Crystal & Symmetry & Functional & Result \\
\hline
Ca3Ac2PuN6 & C2/m & r²SCAN shifted to the HSE06 gap & refractive index at long wavelengths 2.66; electronic permittivity 7.06; refractive index at 589 nm 3.01; birefringence at long wavelengths 0.274; birefringence at 589 nm 0.541; onset of direct absorption at 1 per μm 1.83 eV \\
K4Br2ClF & Imma & r²SCAN+rVV10 shifted to the HSE06 gap & onset of direct absorption at 1 per μm 5.64 eV; theoretical onset above band gap 0.18 eV; onset of direct absorption at 10 per μm 7.16 eV; direct absorption at 589 nm 0.00 per μm; efficiency of an ideal solar cell 0.5 μm thick by direct absorption 0.0 % \\